Within DD-RSH-CAM, an As_F center in rhombohedral AlF3 (remark: the host's gap may be too wide) is found to have a (+4/+2) thermodynamic transition level above the valence band edge of 6.72 eV, a (+4/+2) thermodynamic transition level below the conduction band edge of 8.80 eV, a (+2/+1) thermodynamic transition level above the valence band edge of 7.74 eV, a (+2/+1) thermodynamic transition level below the conduction band edge of 7.78 eV, a (+1/0) thermodynamic transition level above the valence band edge of 8.65 eV and a (+1/0) thermodynamic transition level below the conduction band edge of 6.86 eV.
N on Si's site next to Sn on Si's site in diamond cubic Si [Fd-3m] (charge +1) was studied in r2SCAN meta-GGA (remark: such values missed their lab check; one k-point can split like atoms by about 0.3 eV; the frozen core may make Si's shifts 10 to 20% too large), where its mean initial-state Si 2p binding energy shift of 2 atoms at 2.5 Å from the defect centre, relative to the pristine crystal equals 1.39 eV, its Si 2p binding energy shift relative to defect-free bulk in the initial-state approximation (single atom 2.6 Å from the defect centre) equals 1.37 eV, its mean initial-state Si 2p binding energy shift of 3 atoms at 3.2 Å from the defect centre, relative to the pristine crystal equals 0.31 eV, its mean initial-state Si 2p binding energy shift of 2 atoms at 3.8 Å from the defect centre, relative to the pristine crystal equals 0.40 eV, its mean initial-state Si 2p binding energy shift of 4 atoms at 3.9 Å from the defect centre, relative to the pristine crystal equals 0.40 eV and its mean initial-state Si 2p binding energy shift of 3 atoms at 4.6 Å from the defect centre, relative to the pristine crystal equals 0.29 eV.